According to r2SCAN meta-GGA, V3Mg4LiO12 in I-42d, No. 122 has a mean Bader charge (Li) of 0.93 e, a mean Bader charge (Mg) of 1.77 e, a mean Bader charge (V) of 2.29 e and a mean Bader charge (O) of -1.24 e. According to r2SCAN meta-GGA, Sc2CrAl3 in P63/mmc has a mean Bader charge (Sc) of 1.40 e, a mean Bader charge (Cr) of -0.80 e and a mean Bader charge (Al) of -0.67 e. According to r2SCAN meta-GGA, CuNb2C MAX phase has a mean Bader charge (Nb) of 1.34 e, a mean Bader charge (Cu) of -0.80 e and a mean Bader charge (C) of -1.89 e. According to r²SCAN+rVV10, AgBSe2 in P21 has a mean Bader charge (Ag) of 0.32 e, a mean Bader charge (B) of 0.80 e and a mean Bader charge (Se) of -0.56 e.